Computed values

crystal & system & method & remark & result \\
\hline
(V_S + F) complex near the h-BN/monolayer-MoS2 interface & distance to interface 1 = 1.5 Å, in 1L-MoS2 & r²SCAN+rVV10 & one site in one model; includes a wider rearrangement of the stack; a broken-symmetry spin state; not checked against measurements & binding energy (positive if bound) relative to a free F atom (charge -1 before and after) 4.05 eV; binding energy (positive if bound) relative to a free F atom (Fermi level at the CBM of monolayer MoS2) 4.13 eV \\
C on O's site with added F near the interface of amorphous SiO2 on amorphous InGaZnO4 & 4.0 Å into the amorphous InGaZnO4 from interface 1 & HISS & one site in one model; includes a wider rearrangement of the stack; an unsure charge correction; not checked against measurements & binding energy (positive if bound) relative to a free F atom (charge +5 before and after) 6.96 eV; binding energy (positive if bound) relative to a free F atom (Fermi level at the VBM of amorphous InGaZnO4) 1.35 eV; binding energy (positive if bound) relative to a free F atom (Fermi level at mid-gap of amorphous InGaZnO4) 3.12 eV; binding energy (positive if bound) relative to a free F atom (Fermi level at the CBM of amorphous InGaZnO4) 4.16 eV \\
an N dangling bond (backed by two Si and one Ga) with added F near the interface of Si3N4 on the polar faces of GaN & 1.1 Å into the amorphous Si3N4 from interface 1, the Ga face, (0001), of GaN against Si3N4 & DFT-HSE06 & one site in one model; the site was built around H, so may be tight; a lower structure may be missing; a nearby site is lower; a lower state of another sort isn't counted; the defect moves or rebonds away from this site; not checked against measurements & binding energy (positive if bound) relative to a free F atom (charge 0 before and after) 1.19 eV \\
near-interface W_Ga plus F in an a-HfO2/a-InGaZnO4 stack & z = 2.8 Å into amorphous InGaZnO4, with z = 0 at interface 1 & DFT-HSE06 & one site in one model; not checked against measurements & binding energy (positive if bound) relative to a free F atom (charge +1 before and after) 3.71 eV \\